Calculated properties

At the GGA-PBEsol level, MgBa2N6C6O6 [R-3] shows a formation enthalpy of -1.33 eV atom⁻¹.